Simulation summary

thallium tin iodide (TlSnI3) [Cmcm] by r2SCAN+rVV10 → G-modulus 8 GPa, Young's modulus of elasticity 21 GPa
VO(OH) [Pmn21] by DFT (r2SCAN) → maximum local magnetic moment 1.54 μB, spontaneous magnetization 0.71 T, absolute DOS spin polarization at EF 100 %, energy of the lowest non-ferromagnetic order relative to the ferromagnetic state 19 meV per magnetic atom